- V2CoPt8 in #12: r2SCAN Co NQCC (absolute value) 41.1 MHz
- Ca6ON2F3 in #12: r2SCAN per-atom electron population of the occupied O(2p) states 5.4, VBM-referenced center of mass of the occupied O 2p partial DOS -4.59 eV, per-atom electron population of the occupied N(2p) states 4.9, VBM-referenced center of mass of the occupied N 2p partial DOS -2.34 eV, per-atom electron population of the occupied F(2p) states 5.8, VBM-referenced center of mass of the occupied F 2p partial DOS -7.64 eV
- TiNiRhSn in #119: r2SCAN magnon stiffness constant D 738 meV Å², Aex 5.1 pJ/m
- VFe6Si5 in #71: r2SCAN + SOC MAE/V 0.10 MJ/m³, magnetocrystalline energy 0.014 meV per magnetic atom
- CaAu2O4 in #88: r2SCAN Au NQCC (absolute value) 140 MHz, position of the highest-frequency peak in the gold NQR spectrum 79.4 MHz
- baddeleyite-type TiO2 in P21/c, V on Ti's site, in the growth that favours it most: r2SCAN with HSE06 band edges formation energy for EF in the middle of the band gap 0.34 eV
- SrIr2Al5 in #71: r2SCAN electric field gradient Vzz at Ir 4.03 ×10²¹ V/m², iridium electric field gradient (EFG) asymmetry parameter 0.66
- La8IrPt3Te4 in R-3m, 193Ir Mössbauer spectrum: r2SCAN+rVV10 Ir Mössbauer ΔEQ -0.71 mm/s, electric field gradient Vzz at Ir -4.59 ×10²¹ V/m², iridium electric field gradient (EFG) asymmetry parameter 0.00
- Ni2PtZn in #119: r2SCAN + SOC MAE/V 0.79 MJ/m³, magnetocrystalline energy 0.12 meV per magnetic atom, magnetic anisotropy field HK 5.6 T, magnetic hardness parameter 2.79, theoretical (BH)_max 25 kJ/m³
- Sr8MgAl2 in #71: r2SCAN Al NQCC (absolute value) 4.95 MHz, position of the highest-frequency peak in the aluminum NQR spectrum 1.46 MHz
- pyrochlore Y2Ti2O7 in Fd-3m, on the r2SCAN structure: G0W0@HSE06 calculated energy gap 4.95 eV
- LaPd5Au2 in #139, 197Au Mössbauer resonance: r2SCAN Au Mössbauer ΔEQ -0.04 mm/s, electric field gradient Vzz at Au -0.37 ×10²¹ V/m², gold electric field gradient (EFG) asymmetry parameter 0.00